First-principles data

| compound | system | functional | interatomic distance from Zr to the ligand's N donor atom [Å] | d$_{min}$(Zr–OH) [Å] | greatest zirconium–oxygen distance to coordinated OH⁻ [Å] | Zr–O distance to the aqua ligand [Å] |
|---|---|---|---|---|---|---|
| aqueous [Zr(NCS)(OH)3(H2O)2] | distorted octahedral, singlet, ligand bound by 1 N; ligand, in any protonation state: thiocyanate | B3LYP-D4/C-PCM with no outer waters | 2.227 | 1.988 | 2.003 | 2.346 |